Computed values

Crystal & Symmetry & Case & Method & Mean atomic volume [Å³ per atom] \\
\hline
La1 Li1 O1 S1 & P4/nmm & - & MACE-MPA-0 (machine-learned potential) & 18 \\
Mg1 O2 Zn1 & Pm & +1% biaxial strain in the (010) plane & rigid-ion Morse (force field) & 12 \\